First-principles data

Q: What does r2SCAN meta-GGA give for diffusion of the pair of substitutional Zn and a vacancy on Si sites along the (011) twin boundary in C54 TiSi2 (in the a<b<c setting) (remark: not checked against measurements)?
A: The energy of the defect at the boundary minus that of the same defect in bulk TiSi2 is -0.47 eV.